First-principles data

Compound & Case & Functional & Remark & Result \\
\hline
a-Al2O3 (7.2 OH/nm²) & W(CO)6 adsorbed on a full inhibitor layer of aniline (bound by aniline + OH* → C6H6N* + H2O; 4.5 per nm²), less one molecule per cell,, lateral cell area: 1.11 nm² & r²SCAN+rVV10 & one patch of a glass that a learned potential made; the slab has a lower form & d_min(O_molecule–H_inhibitor) 2.45 Å; z(W, precursor) − z(top heavy atom, undisturbed layer) 2.5 Å; net Bader charge of the adsorbed molecule -0.03 e \\
bare ruthenium(0001) & tricarbonyl(2,3-dimethylbutadiene)ruthenium adsorbed on a full inhibitor layer of butanethiol (bound by BuSH → C4H9S* + ½ H2; 5.7 per nm²), lateral cell area: 1.57 nm² & r²SCAN+rVV10 & - & d_min(O_molecule–H_inhibitor) 2.55 Å; z(Ru, precursor) − z(top heavy atom, undisturbed layer) 3.2 Å; net Bader charge of the adsorbed molecule -0.01 e \\
bare copper(111) & tricarbonyl(trimethylenemethane)ruthenium adsorbed on a full inhibitor layer of benzotriazole (bound by benzotriazole → C6H4N3* + ½ H2; 4.7 per nm²), less one molecule per cell,, lateral cell area: 1.48 nm² & r²SCAN+rVV10 & - & d_min(O_molecule–H_inhibitor) 2.63 Å; z(Ru, precursor) − z(top heavy atom, undisturbed layer) 2.3 Å; net Bader charge of the adsorbed molecule -0.03 e \\
bare tungsten(110) & tricarbonyl(trimethylenemethane)ruthenium adsorbed on a full inhibitor layer of butylphosphonic acid (bound by BuPO3H2 → PC4H10O3* + ½ H2; 5.4 per nm²), less one molecule per cell,, lateral cell area: 1.48 nm² & r²SCAN+rVV10 & the reference layer relaxed to a lower form & d_min(O_molecule–H_inhibitor) 2.52 Å; z(Ru, precursor) − z(top heavy atom, undisturbed layer) 1.9 Å; net Bader charge of the adsorbed molecule -0.06 e \\